Computed values

According to r2SCAN+rVV10 with HSE06 band edges, Ia-3 Sc2O3(100) on I41/a ZrGeO4(001) has a ΔE_v (Sc2O3 relative to ZrGeO4) of 0.38 eV and a ΔE_c (Sc2O3 relative to ZrGeO4) of 0.24 eV.

According to r2SCAN meta-GGA, crystalline Ti3WN4 on amorphous ZrO2 with 7 O/nm² between them (remark: a learned potential made the glass; this method failed its lab check) has an effective work function of the metal on the dielectric of 4.962 eV.

At the r2SCAN+rVV10 level, Cmce Ga(001) on Fm-3m BaF2(111) shows a shortest distance across the interface of 2.21 angstrom and an interfacial dipole of 1.67 eV.

At the r2SCAN+rVV10 level, a Nb (110) coating on tetragonal zirconia-structured ZrO2 (101) shows an equilibrium interface separation d_eq of 1.38 angstrom.

According to r2SCAN+rVV10 with HSE06 band edges, orthorhombic PtO2 (110) with a cubic InSb (110) overlayer has a ΔE_v (InSb relative to PtO2) of 1.12 eV and a ΔE_c (InSb relative to PtO2) of -0.91 eV.

According to r2SCAN+rVV10, tetragonal InGaSb2 (100) [zincblende (110)] with a cubic InSb (110) overlayer (remark: not checked against measurements) has a ΔE_v (InSb relative to InGaSb2) of -0.08 eV and a ΔE_c (InSb relative to InGaSb2) of -0.05 eV.

According to r2SCAN+rVV10, P21/m ZrS3(001) on Pbcn CaNb2O6(010) has a W_sep of 0.31 J m-2, a shortest distance across the interface of 3.06 angstrom and an interfacial dipole of -0.35 eV.

At the r2SCAN+rVV10 level, W(110) on TiSi(001) (FeB structure) shows a W_sep of 4.11 J m-2, a work of adhesion W_ad (at most 2γ_metal) of 4.11 J m-2, a Young's contact angle of 87 degrees and an equilibrium interface separation d_eq of 1.87 angstrom.

According to r2SCAN+rVV10, a Ni (111) coating on Sr-terminated SrMoO3 (001) has an equilibrium interface separation d_eq of 2.88 angstrom.

At the HSE06 + SOC level, the Hg0.3125Mg0.6875Se0.8125Te0.1875–Al0.75In0.25Sb heterointerface (substrate: GaSb(110)) shows a ΔE_v (Hg0.3125Mg0.6875Se0.8125Te0.1875 relative to Al0.75In0.25Sb) of -1.338 eV, a theoretical energy gap of Hg0.3125Mg0.6875Se0.8125Te0.1875 of 1.666 eV and a theoretical energy gap of Al0.75In0.25Sb of 1.079 eV.

At the r2SCAN with HSE06 band edges level, LaCu2 on Ge(110) (remark: this method failed its lab check) shows a φ_Bn of 0.56 eV and a φ_Bp of 0.09 eV.

At the HSE06 + SOC level, Ge/Si0.96875Sn0.03125 on Ge(001) shows a ΔE_c (Si0.96875Sn0.03125 relative to Ge) of -0.696 eV, a ΔE_v (Ge relative to Si0.96875Sn0.03125) of 0.481 eV, a theoretical energy gap of Ge of 0.716 eV and a theoretical energy gap of Si0.96875Sn0.03125 of 0.500 eV.

At the r2SCAN+rVV10 with HSE06 band edges level, orthorhombic Nb2C (100)/chalcopyrite-type CuPN2 (110) (remark: this method failed a lab check: a barrier's change between two metals on one substrate) shows a φ_Bn of 2.15 eV and a φ_Bp of 1.14 eV.

According to r2SCAN+rVV10, P21/c HfO2(10-1) on P41212 SiO2(100) has a shortest distance across the interface of 1.63 angstrom and an interfacial dipole of -5.48 eV.

At the r2SCAN+rVV10 with HSE06 band edges level, chalcopyrite AgInTe2 (110) with a rhombohedral Al6Ge5 (10-11) overlayer shows a ΔE_v (Al6Ge5 relative to AgInTe2) of 0.41 eV and a ΔE_c (Al6Ge5 relative to AgInTe2) of 0.42 eV.

At the r2SCAN+rVV10 level, cubic HfO2 (111) deposited on trigonal Ge2Sb2Te5 (0001) shows a W_sep of 0.40 J m-2, a shortest distance across the interface of 2.91 angstrom and an interfacial dipole of 0.28 eV.

At the r2SCAN+rVV10 level, Cu3Au-type HfIr3 (100) deposited on trigonal ZrSe2 (0001) shows a shortest distance across the interface of 2.41 angstrom and an interfacial dipole of -0.34 eV.

According to r2SCAN meta-GGA, Ge substituting for In at the TiN(001)/InP(001) interface (1.43×10¹⁴/cm²) (remark: a nearly equal site gives another shift; an idealized interface; this method failed its lab check on Si and Ge) has an energy to transfer the dopant from the InP interior to the interface of -0.42 eV.

According to r2SCAN+rVV10, hexagonal La10Si8O3 (10-10) deposited on orthorhombic Cu3Ge (100) has a W_sep of 1.97 J m-2, a shortest distance across the interface of 2.40 angstrom and a junction contact potential of -1.85 eV.

According to a dielectric-dependent hybrid + SOC, the BaGe0.25Hf0.75O3–LaY0.5Al0.5O3 heterointerface (substrate: BaGe0.25Hf0.75O3(001)) has a ΔE_v (BaGe0.25Hf0.75O3 relative to LaY0.5Al0.5O3) of -0.373 eV, a theoretical energy gap of BaGe0.25Hf0.75O3 of 5.848 eV and a theoretical energy gap of LaY0.5Al0.5O3 of 6.539 eV.

At the r2SCAN meta-GGA level, a Zr3In contact on GaP (100) shows an interface energy per unit area of -0.79 J m-2.

At the r2SCAN with HSE06 band edges level, Tl3Hf on HfSiO4 (remark: a learned potential made the glass; doubtful) shows a φ_Bp of 4.834 eV.

At the r2SCAN+rVV10 level, a K (110) coating on MgO (110) shows an equilibrium interface separation d_eq of 2.35 angstrom.

At the r2SCAN meta-GGA level, Y3Si5 on Si(001), with segregated Ag shows an interface energy per unit area of 1.01 J m-2.

According to HSE06 + SOC, the Ga0.3125In0.6875As–AlSb0.4375As0.5625 heterointerface (substrate: InP(001)) has a ΔE_c (AlSb0.4375As0.5625 relative to Ga0.3125In0.6875As) of 0.948 eV, a ΔE_v (Ga0.3125In0.6875As relative to AlSb0.4375As0.5625) of 0.127 eV, a theoretical energy gap of Ga0.3125In0.6875As of 0.477 eV and a theoretical energy gap of AlSb0.4375As0.5625 of 1.553 eV.

At the r2SCAN+rVV10 with HSE06 band edges level, the BiOI/WSi2N4 vdW heterojunction shows a ΔE_c (BiOI relative to WSi2N4) of -1.827 eV.

At the r2SCAN+rVV10 level, cubic Fe4N (111) deposited on rhombohedral KPrTe2 (0001) shows a shortest distance across the interface of 2.93 angstrom and an interfacial dipole of 3.22 eV.

At the r2SCAN+rVV10 with HSE06 band edges level, P63/mmc InSe(0001) on C2/c SrSiO3(11-1) shows a ΔE_v (InSe relative to SrSiO3) of 2.58 eV and a ΔE_c (InSe relative to SrSiO3) of -2.76 eV.

According to r2SCAN+rVV10 with HSE06 band edges, the HfSe3/HfS3 vdW heterojunction has a ΔE_c (HfSe3 relative to HfS3) of -0.020 eV.

At the r2SCAN with hybrid band edges level, the GaN–SiO2 interface (remark: a learned potential made the glass; this method failed a lab check: barrier for electrons) shows a conduction band offset (SiO2 minus GaN) of 3.741 eV. Measurements on the interface of GaN with SiO2 find a conduction band offset of 3.6 eV (SiO2's edge is the higher, MBE film, in situ XPS/UPS).

At the r2SCAN+rVV10 with HSE06 band edges level, trigonal PtSe2 (0001)/cubic Ag2O (110) (remark: this method failed a lab check: a barrier's change between two metals on one substrate) shows a φ_Bn of 0.58 eV and a φ_Bp of 0.45 eV.

At the r2SCAN+rVV10 level, a Cu (111) coating on Li2O (110) (remark: this method failed a lab check: a work of adhesion's change between two substrates) shows a W_sep of 1.11 J m-2, a work of adhesion W_ad (at most 2γ_metal) of 1.11 J m-2 and a Young's contact angle of 114 degrees.